Calculated properties

1. orthorhombic ZnCoO2 [Pna2_1]: a study of an altermagnet's splitting in HSE06 (with r2SCAN+U's k-mesh correction) mean AM spin splitting at the HSE06 level 0.009 eV
2. monoclinic Ba2Ru2O7 [C2]: a study of an altermagnet's splitting in HSE06 (with r2SCAN's k-mesh correction) mean AM spin splitting at the HSE06 level 0.045 eV